Calculated properties

Formula & Case & Functional & Remark & Energy change of the surface reaction, each species adsorbed on its own [eV] \\
\hline
reaction Al(dmap)I* → AlI* + dmap* on Al/Cu-terminated θ-CuAl2(101) & dmap: 1-dimethylamino-2-propoxide & r²SCAN+rVV10//rev-vdW-DF2 & this method puts whole depositions too far uphill & 0.73 \\
reaction Ti(CH3CH(CH3)O)4* → TiO(CH3CH(CH3)O)3* + CH3CHCH3* on N/Ti-terminated TiN(100) & - & RPBE//rev-vdW-DF2 & this method puts whole depositions too far uphill & -0.64 \\